argutite (GeO2), started as Pnnm by MACE-MPA-0 (machine-learned potential) → E − E_rutile 0.000 meV/atom
fluorite SiO2 by rSCAN (remark: doubtful: it includes the strain energy of another functional's geometry) → E − E_rutile 1166 meV/atom